DFT results

Compound; Symmetry; System; Functional; Remark; Result
S impurity in the Σ7 (0001) twist GB of hcp Ru; -; solute coverage of one atom per 1.33 nm²; PBEsol; only its sign in r2SCAN was checked against measurements; Rice-Wang change in the work of separation per solute atom (negative if embrittling) (solute left where the cleavage finds it) -1.30 eV
near-interface interstitial O atom in the Al2SiO5-on-GaN(0001) stack; -; 1.3 Å into the GaN from interface 2, the N face, (000-1), of GaN against Al2SiO5, bonded to 4 Ga at charge +2, bonded to 3 Ga at charge -2; HSE06; "one site in one model; includes a wider rearrangement of the stack; this method missed its lab check"; "transition level above valence band of GaN (0/-2) 2.60 eV; transition level below conduction band of GaN (0/-2) 0.61 eV; transition level above valence band of amorphous Al2SiO5 (0/-2) 3.55 eV; transition level below conduction band of amorphous Al2SiO5 (0/-2) 2.17 eV"
trinickel aluminide; Pm-3m; L12-ordered, fully relaxed [111] tensile test; r2SCAN; "the same calculation in PBEsol missed its lab check; in PBEsol an instability sets in before the peak"; ideal tensile strength (first peak of the true stress) 35.6 GPa
ScAl; Pm-3m; unsupported 1.18-nm-thick nanosheet with (100) faces, made, 7 atomic layers, Al-terminated on both sides, T = 300 K, transport along [010]; PBEsol on rescaled r2SCAN geometries; not checked against measurements; "ballistic conductance per width (Fermi level shifted by -0.2 eV) 6.59 G₀/nm; ballistic conductance per width (Fermi level shifted by -0.1 eV) 5.86 G₀/nm; ballistic conductance per width (Fermi level shifted by +0.1 eV) 5.43 G₀/nm; ballistic conductance per width (Fermi level shifted by +0.2 eV) 5.12 G₀/nm"
amorphous Al2O3 on amorphous InGaZnO4; -; "added F atom (bonded to 1 Al at 1.76 Å and 1 In at 2.34 Å with an angle of 121°; 0.7 Å into the amorphous InGaZnO4 from the interface) at an O vacancy with added H and F (charge +2; 0.6 Å into the amorphous InGaZnO4 from the interface) in a stack"; HSE06; "one small model of the interface; includes a wider rearrangement of the stack; an unsure alignment"; intrinsic-atomic-orbital (IAO) charge of F (ground state) -0.52 e
V_O + N near the interface of a-HfO2 on a-SiO2; -; distance from interface 1 into the amorphous HfO2: 2.0 Å; HISS; "one site in one model; a metastable level in HSE06; the same calculation in HSE06 missed its lab check"; "transition level above valence band of amorphous HfO2 (+2/+1) 2.14 eV; transition level above valence band of amorphous HfO2 (+1/0) 2.18 eV; transition level above valence band of amorphous HfO2 (0/-1) 1.77 eV"
amorphous 2:3:1 indium-gallium-zinc oxide; -; Ga atom (bonded to 4 O at 1.81 to 1.86 Å), sample 3, generated by quenching, no defect introduced; LAK on r2SCAN geometries; "such values missed their lab check; a learned potential made the glass"; quadrupole coupling C_Q of ⁷¹Ga 23.1 MHz
a-InZnO (In:Zn = 2:1); -; O atom (bonded to 2 In and 2 Zn at 1.98 to 2.15 Å), sample 4, generated by quenching, no defect introduced; LAK on r2SCAN geometries; "such values missed their lab check; a learned potential made the glass"; quadrupole coupling C_Q of ¹⁷O -1.65 MHz
antipolar orthorhombic (Pbca) Hf0.5Zr0.5O2 with Be on 3.12% of the cation sites and compensating vacancies on 1.56% of the O sites; -; clamped to the polar phase's (111) plane at -2% biaxial strain, in its own lowest orientation, one quasi-random Zr16Hf15BeO63 cell; HSE06 on r2SCAN+rVV10 geometries; not checked against measurements; energy relative to the polar Pca21 film -12.7 meV per formula unit
AlH3(N(CH3)3) adsorbed on Al-terminated Al3Ti(110) precovered with 3.6 CH3CH(CH3)O per nm²; -; 1.4 nm² cell; RPBE//rev-vdW-DF2; "the same calculation in rev-vdW-DF2 missed its lab check on clean surfaces; the layer rearranges into a higher form than its reference, and a lower one may exist"; "adsorption energy (negative if bound) 1.32 eV; change in adsorption energy from the clean surface (positive if weaker) 1.95 eV"
β-Si3N4 (0001) surface with NH2 and NH densities of 6.0 and 6.0 nm⁻², respectively; -; reaction N-H* + VOCl3 → N-VOCl2* + HCl (first ligand exchange), surface supercell of 1.50 nm²; r2SCAN+rVV10; not checked against measurements; "adsorption energy before reaction (negative if bound) -1.04 eV; reaction energy (from the separated reactants to the separated products) -0.38 eV; reaction energy (from the separated reactants to the adsorbed products, before desorption) -0.92 eV; desorption energy of the gaseous product 0.54 eV"
amorphous 3:1:2 indium-gallium-zinc oxide; -; "O atom (bonded to 2 In, 1 Ga and 1 Zn; 3.49 Å from the defect) at an O vacancy (charge 0; the missing O was bonded to 4 In; nearest metals In at 2.0 Å, In at 2.1 Å, In at 2.2 Å, In at 2.6 Å and Ga at 3.5 Å)"; r2SCAN; "such values missed their lab check; a learned potential made the glass; includes a lasting rearrangement of the glass"; "quadrupole coupling C_Q of ¹⁷O 2.38 MHz; field-gradient asymmetry η 0.74"
rock-salt PbSe; Fm-3m; Sn on Pb's site; r2SCAN+rVV10; -; Bader charge of the Sn atom (defect charge 0) 0.96 e
the aqueous cleavage of the Si-N bond of Si(NHSiH3)F2-NHSiH3 (a cluster model of silicon nitride) by HF; -; 3 further explicit waters, etchant at 1 mol/L, associative path; ωB97M-V/SMD//B3LYP-D4; this method missed its lab check; Gibbs energy of the fourth transition state relative to the separated reactants (Si-N breaks, 25 °C) 3.2 kJ/mol
Si(100)-(2×1), with one H on each dimer atom; -; "band of the skeletal bend at CH bonded to two C (mixed with the C-C stretch of CH bonded to two C; 2 modes per cell) at the reacting site after the step Si-H* + SiPh(OMe)3 → Si-SiPh(OMe)2* + MeOH, 1.2 nm² cell"; r2SCAN+rVV10; the product may have lower forms; "harmonic wavenumber (intensity-weighted mean) 1040 cm-1; harmonic wavenumber with D in place of H 905 cm-1"
CCHCHCHCHC* → CCHCHCHCC* + H* on Ir(111) already carrying 3.9 × 10¹⁴ N adatoms/cm²; -; A = 1.03 nm²; harmonic transition-state theory on RPBE//rev-vdW-DF2; -; log10 of the backward rate constant in s⁻¹ (300 °C, per site at unit coverages) 3.2